## amorphous In-Zn oxide (In:Zn = 5:1), In atom (bonded to 6 O; 3.86 Å from the defect) at interstitial H (charge -1; as H on metal; nearest metals In at 1.8 Å, Zn at 1.9 Å, In at 2.8 Å, Zn at 2.9 Å and In at 2.9 Å)
r2SCAN results
remark: such values missed their lab check, which had only other elements; a learned potential made the glass; usually not the lowest form at this charge
C_Q(¹¹⁵In): -228 MHz
electric field gradient asymmetry parameter: 0.87

## RhCl(CO) on MnP-type RhSi(011) (axes b < a < c), Si termination, precovered with 15.2 Si per nm², supercell area of 1.58 nm²
rev-vdW-DF2 results
remark: an adsorbed state may be short-lived
net QTAIM charge on the adsorbate: -1.20 e
ΔWF on adsorption: 0.19 eV
largest harmonic frequency of the adsorbed species: 1987 1/cm

## amorphous 2:1:3 indium-gallium-zinc oxide, In atom (bonded to 5 O; 3.15 Å from the defect) at an O vacancy holding two H (charge 0; as two H on metals; the missing O was bonded to 3 In and 1 Zn; nearest metals In at 2.0 Å, In at 2.1 Å, Zn at 2.5 Å, In at 2.6 Å and Zn at 3.2 Å)
r2SCAN results
remark: not checked against measurements; a learned potential made the glass; with the core hole its sign may differ
initial-state contribution to the In 1s binding energy shift from the average over In atoms in the defect-free film: 0.39 eV
ΔE<sub>B</sub>(In 1s, initial state) with respect to the same site in the defect-free cell: 0.15 eV

## HfB2 [P6/mmm], Cr migration by the vacancy mechanism, on Hf's site, paired with a vacancy of Hf
optB86b-vdW on r2SCAN geometries results
magnetic moment of Cr in the lowest-energy state: 1.31 μB

## an extra Ag atom in amorphous Zn2SiO4, charge +1, mean over cells
DD-PBE0 on r2SCAN geometries results
remark: not checked against measurements; a learned potential made the glass
activation barrier for moving 10 Å from the ground-state site: 1.92 eV

## the aqueous cleavage of the Ga-As bond of Ga(OH)2(H2O)-AsH2 (a cluster model of GaAs) by HF, 1 further explicit water, etchant at 1 mol/L, a path on which the metal first binds the new group
ωB97M-V/SMD//B3LYP-D4 results
remark: this method missed its lab check; the metal has fewer neighbors than in many solids, so may react far more easily than its film; the metal may hold too few waters; ωB97M-V's barriers on metals are below measured ones
contribution of the gas-phase electronic energy to Δ‡G at T = 25 °C: 132.3 kJ/mol
ΔΔG‡_solv (continuum model, 25 °C): -44.7 kJ/mol
ΔZPE term of the free-energy barrier ΔG‡ at 25 °C: -14.0 kJ/mol
thermal enthalpy correction to ΔG‡ (excluding ZPE) at 25 °C: -1.8 kJ/mol
entropy term (-TΔS) of the free energy barrier at 25 °C: 3.9 kJ/mol

## TiN(001)/a-SiO<sub>2</sub>/TiN(001) (+1.7 O/nm²), Si atom (bonded to 2 O at 1.66 to 1.76 Å, 1 N at 1.93 Å and 1 Ti at 2.56 Å; 2.9 Å from the defect's centre; 2.0 Å into the amorphous SiO2 from the electrode's outer plane) at H on O's site (2.0 Å into the amorphous SiO2 from the electrode's outer plane) in a stack
LAK ΔSCF on r2SCAN geometries results
remark: atoms' shifts narrowly missed their lab check; one small model of the interface; the oxide's binding energies are probably too high
Si 2p XPS peak position in binding energy (E<sub>F</sub> = 0, calibrated to one measured peak): 101.73 eV

## fully CH<sub>3</sub>-functionalized Si(111), one CH<sub>3</sub> per top-layer atom, surface C atom (bonded to 3 H, and to C of the adsorbate; 0.9 Å above the adsorbate-free surface's top heavy atom) beside reacted CF2 (turned into C2H3F2 (with CH3 from the slab, on Si)), coverage = 0.87/nm2
HSE06 ΔSCF on r2SCAN+rVV10 geometries results
remark: other products may be lower
E<sub>B</sub>(C 1s) (adsorbate-free surface E<sub>vac</sub> = 0, calibrated to one experimental line): 289.14 eV

## silicon-doped wurtzite Al<sub>0.75</sub>Sc<sub>0.25</sub>N (6.25% of the cation sites) with 2.08% compensating cation vacancies, (0001) film with ε<sub>xx</sub> = ε<sub>yy</sub> = +2% in the film plane, one Al<sub>32</sub>Sc<sub>12</sub>Si<sub>3</sub>N<sub>48</sub> SQS supercell, all dipoles reversed together via the layered hexagonal structure
PBEsol results
remark: not checked against measurements
polarization reversal barrier: 134.2 meV per formula unit
energy offset of the reversed-polarization state from the starting state, without dopant migration: 0.1 meV per formula unit
ferroelectric polarization P<sub>s</sub> along c, half of the total reversal 2P_s: 102.6 μC cm⁻²

## a-InZnO (In:Zn = 1:3), O atom (bonded to 4 Zn; 3.71 Å from the defect) at interstitial H (charge -1; as H on metal; nearest metals Zn at 1.6 Å, Zn at 2.4 Å, Zn at 2.4 Å, Zn at 2.7 Å and Zn at 3.2 Å)
HSE06 on r2SCAN geometries results
remark: such values missed their lab check; a learned potential made the glass; usually not the lowest form at this charge; includes a lasting rearrangement of the glass
¹⁷O C_Q: -2.33 MHz

## gaseous WCl, name: tungsten monochloride
binary-encounter-Bethe (BEB) theory on Hartree-Fock orbitals with an ωB97M-V threshold results
remark: not checked against measurements; its ionization threshold is unsure
Maxwellian EII rate coefficient at kT_e = 2 eV: 6.8e-16 m³/s

## cubic rocksalt (B1) AlN with zinc and tin substituting 4.17% and 4.17% of the cations, respectively, unstressed, disorder represented by a single Al<sub>44</sub>Zn<sub>2</sub>Sn<sub>2</sub>N<sub>48</sub> quasirandom cell
r2SCAN+rVV10 results
remark: not checked against measurements
unit-cell parameter a: 4.076 Å

## polar orthorhombic hafnium dioxide [Pca2<sub>1</sub>], complex of F incorporated on the O sublattice and Ti incorporated on the Hf sublattice (F<sub>O</sub>–Ti<sub>Hf</sub>), charge -1, spin 1, on the O site with 3 Hf at a mean 2.10 Å, about C1 symmetry, nucleus: Hf with 7 O at 2.06 to 2.23 Å, 3.32 Å from the atom with the most spin
HSE06 results
remark: hardly checked against measurements for such a metal; the electron may be partly the host's own; the isotropic part lacks core polarization
¹⁷⁷Hf isotropic hyperfine parameter a<sub>iso</sub>: 3.46 MHz
¹⁷⁷Hf anisotropic hyperfine parameter b (A∥ = a + 2b): -0.13 MHz

## [Al(C<sub>2</sub>H<sub>4</sub>NO<sub>2</sub>)<sub>3</sub>] in aqueous solution, octahedral, singlet, ligand bound by 3 amine N and 3 carboxyl O; ligand, in any protonation state: glycinate
B3LYP-D4/C-PCM with no outer waters results
N–H distance for the bond involving the most positive hydrogen atom: 1.023 Å
vibrational ZPE: 564.4 kJ/mol
ligancy of Al: 6

## hydroxylated α-Al2O3(1-102), with 4.1 terminal OH and 4.1 bridging OH per nm², etch step *Al + *OH + HF(g) + NH3(g) → *Al-F + H2O(g) + NH3(g) (HF turning OH into H2O, with NH3 as the proton's relay), 1.22 nm² cell
r2SCAN+rVV10 results
remark: not checked against measurements; a better way to the gas may need less
total desorption energy of the two gaseous products: 2.76 eV

## O-adsorbed Ir(100) (θ = 20.4 O/nm², initially adsorbate-free surface), reaction 1/2 O2(g) → O(surface), 1.18 nm² supercell
RPBE//r2SCAN+rVV10 results
remark: r2SCAN+rVV10 missed its lab check; a rebuilt layer, which a real surface needn't reach; r2SCAN+rVV10's magnetism here may be an artefact; this coverage is unstable against its neighbours, or a lower structure was missed
integral reaction energy at this coverage, averaged from zero coverage: -0.86 eV
average ΔE of reaction over the coverage range from 13.6 per nm² to the present coverage: -0.05 eV

## Cu [Fm-3m], free-standing 3.1 nm thick (111) film, 15 atomic layers, with 9 O atoms/nm² adsorbed in an ordered layer on the top face
RPBE on rescaled r2SCAN geometries results
remark: not checked against measurements
surface binding energy per adsorbed O atom with respect to ½ O<sub>2</sub> (negative if favourable, not ZPE-corrected): -0.75 eV

## amorphous Ga-Zn oxide (Ga:Zn = 2:1), Ga atom (bonded to 4 O; 3.48 Å from the defect) at an O vacancy (charge +2; the missing O was bonded to 2 Ga and 2 Zn; nearest metals Ga at 2.1 Å, Zn at 2.2 Å, Ga at 2.4 Å, Ga at 3.5 Å and Zn at 3.5 Å)
r2SCAN results
remark: not checked against measurements; a learned potential made the glass; includes a lasting rearrangement of the glass; without the cell's charged background, about 0.2 eV higher per unit of positive charge; with the core hole its sign may differ
initial-state contribution to the Ga 1s binding energy shift from the average over Ga atoms in the defect-free film: 0.13 eV
ΔE<sub>B</sub>(Ga 1s, initial state) with respect to the same site in the defect-free cell: 0.35 eV

## gaseous Ti(CF3)4, name: tetrakis(trifluoromethyl)titanium
ωB97X-D3(BJ) results
ZPE: 1.418 eV

## amorphous Ga-Zn oxide (Ga:Zn = 1:5), 9 O atoms (those within 4 Å of the defect) at an O vacancy (charge +2; the missing O was bonded to 4 Zn; nearest metals Zn at 2.1 Å, Zn at 2.4 Å, Zn at 2.6 Å, Zn at 3.0 Å and Ga at 3.2 Å)
r2SCAN results
remark: not checked against measurements; a learned potential made the glass; includes a lasting rearrangement of the glass; without the cell's charged background, about 0.2 eV higher per unit of positive charge
mean initial-state O 1s core-level shift (CLS) in binding energy vs. the same atoms without the defect: 0.27 eV

## adjacent Fe-on-Mo and O-on-S substitution pair in suspended monolayer 2H-MoS<sub>2</sub>
HSE06 results
remark: such values missed their lab check
trap level E<sub>t</sub> − E<sub>v</sub> (+1/0): 0.21 eV
trap depth E<sub>c</sub> − E<sub>t</sub> (+1/0): 2.02 eV
position of the +1/0 defect transition level relative to E<sub>vac</sub>: -6.17 eV
trap level E<sub>t</sub> − E<sub>v</sub> (0/-1): 1.34 eV
trap depth E<sub>c</sub> − E<sub>t</sub> (0/-1): 0.88 eV
position of the 0/-1 defect transition level relative to E<sub>vac</sub>: -5.03 eV

## Ta(CH<sub>3</sub>)NCl<sub>2</sub>(ads) → TaNCl<sub>2</sub>(ads) + CH<sub>3</sub>(ads) on ε-TaN(10-11) (N termination)
RPBE//rev-vdW-DF2 results
remark: this method puts whole depositions too far uphill
ΔE<sub>rxn</sub> (species adsorbed separately): -0.60 eV

## bare β-Ga<sub>2</sub>O<sub>3</sub>(010), ordered monolayer of the sulfonic acid C6H6O3S (R-SO3H → RSO3* + H*, R = phenyl, H* on a surface anion), grafting density 2.91 molecules/nm², 2 per simulation cell
optB88-vdW on rev-vdW-DF2 geometries results
remark: not checked against measurements; the uncoated surface has a lower, rebuilt form
energy change per molecule on reaction of the gas with the uncoated surface (negative if energy is released): -3.37 eV

## otherwise hydrogen-covered InN(0001) surface, reaction GaCl(g) + NH2* → NH(GaHCl)* (insertion in a surface bond) at a surface In atom, 75% H coverage of the top-layer atoms, H bonded to a neighbouring In, lateral cell area 1.30 nm²
r2SCAN+rVV10 results
remark: not checked against measurements; other bonds change too; the surface rearranged as it relaxed
reaction energy relative to the separated reactants: -1.25 eV